First-principles data

PtPd2Ag6 in C2/m by PET-OMat-S (machine-learned potential) => average volume per atom 17 Å³ per atom
BaZnTiSe4 in P4/nbm by HSE => average volume per atom 30 Å³ per atom
Zr2GaC in P63/mmc by SevenNet-0 (machine-learned potential) => average volume per atom 17 Å³ per atom
Tl5In3C6 in Pm by PET-MAD-S 1.6 (machine-learned potential) => average volume per atom 18 Å³ per atom
Ti3Mo3Al2 in R32 by r²SCAN => average volume per atom 16 Å³ per atom
Hf3NbCo2 in P4/mmm by GGA-PBEsol => average volume per atom 16 Å³ per atom
HgSnS in P3m1 by GGA-PBEsol (remark: doubtful: it relaxed to a cell whose proportions differ from the given one's by over 8%) => average volume per atom 25 Å³ per atom
NiCu3 in R-3m by r²SCAN => average volume per atom 11 Å³ per atom